First-principles data

Cu2FeAlO4 (P312, #149)
functional: MACE-MPA-0 (machine-learned potential)
transverse sound velocity vt of the polycrystalline aggregate: 3.232 km s⁻¹
Debye temperature ΘD from the average sound velocity: 480.2 K

Mn5FeCo4 (P4/mmm, #123)
functional: r2SCAN
remark: doubtful
transverse sound velocity vt of the polycrystalline aggregate: 3.608 km s⁻¹
Debye temperature ΘD from the average sound velocity: 526.5 K

In2BAl2P5 (I-4m2, #119)
functional: PBEsol
transverse sound velocity vt of the polycrystalline aggregate: 3.395 km s⁻¹
Debye temperature ΘD from the average sound velocity: 413.7 K

Sc2BiSbO8 (Cmmm, #65)
functional: r2SCAN
transverse sound velocity vt of the polycrystalline aggregate: 3.806 km s⁻¹
Debye temperature ΘD from the average sound velocity: 545.6 K

Zr6IrBiSb (P-62c, #190)
functional: PET-OMat-S (machine-learned potential)
transverse sound velocity vt of the polycrystalline aggregate: 2.320 km s⁻¹
Debye temperature ΘD from the average sound velocity: 273.9 K

LiCdInSe3 (Cm, #8)
functional: PBEsol
transverse sound velocity vt of the polycrystalline aggregate: 1.659 km s⁻¹
Debye temperature ΘD from the average sound velocity: 185.9 K

TaNb2WC4 (R-3m, #166), R-3m site ordering, fraction of unlike pairs = 20%
functional: MACE-MPA-0 (machine-learned potential)
transverse sound velocity vt of the polycrystalline aggregate: 2.679 km s⁻¹
Debye temperature ΘD from the average sound velocity: 404.1 K

chromous sulfide (P63/mmc, #194)
functional: r2SCAN
remark: not the ground state
transverse sound velocity vt of the polycrystalline aggregate: 2.408 km s⁻¹
Debye temperature ΘD from the average sound velocity: 316.1 K

TaNbCo4 (P-3m1), P-3m1 order with 62% unlike pairs
functional: MACE-MPA-0 (machine-learned potential)
transverse sound velocity vt of the polycrystalline aggregate: 2.477 km s⁻¹
Debye temperature ΘD from the average sound velocity: 354.7 K

AlPS2Se2 (P1, #1)
functional: r2SCAN
transverse sound velocity vt of the polycrystalline aggregate: 2.284 km s⁻¹
Debye temperature ΘD from the average sound velocity: 258.0 K

SiO2 (C2/m)
functional: r2SCAN
transverse sound velocity vt of the polycrystalline aggregate: 6.359 km s⁻¹
Debye temperature ΘD from the average sound velocity: 1042 K
expt.: SiO2 (amorphous): transverse speed of sound = 3.75 km/s (approximate), Debye temperature = 492 K (low-temperature limit)

AlB2-type MnB2 (P6/mmm)
functional: r2SCAN
remark: not the ground state
transverse sound velocity vt of the polycrystalline aggregate: 4.488 km s⁻¹
Debye temperature ΘD from the average sound velocity: 739.5 K
expt.: Debye temperature = 632 K (calorimetric, low-temperature specific heat)

UCu2Si2 (I4/mmm, #139)
functional: PBEsol
transverse sound velocity vt of the polycrystalline aggregate: 2.792 km s⁻¹
Debye temperature ΘD from the average sound velocity: 374.7 K

Ti2Ir2Co2ZnAl (P-4m2, #115)
functional: PBEsol
transverse sound velocity vt of the polycrystalline aggregate: 2.443 km s⁻¹
Debye temperature ΘD from the average sound velocity: 348.1 K

Al4GaP5 (I-4, #82)
functional: r2SCAN
transverse sound velocity vt of the polycrystalline aggregate: 4.438 km s⁻¹
Debye temperature ΘD from the average sound velocity: 536.8 K

B3NP2 (P3m1, #156)
functional: r2SCAN
transverse sound velocity vt of the polycrystalline aggregate: 7.090 km s⁻¹
Debye temperature ΘD from the average sound velocity: 1089 K